r2SCAN gives an O atom (bonded to 3 Ga; 2.38 Å from the defect) at an O vacancy (charge 0; the missing O was bonded to 3 Ga and 1 Zn; nearest metals Ga at 1.4 Å, Ga at 1.8 Å, Ga at 2.4 Å, Zn at 2.5 Å and Ga at 3.7 Å) in amorphous indium gallium zinc oxide with an atomic ratio of In:Ga:Zn = 1:4:1 (remark: such values missed their lab check; a learned potential made the glass) a quadrupole coupling C_Q of ¹⁷O of -6.01 MHz and a field-gradient asymmetry η of 0.79.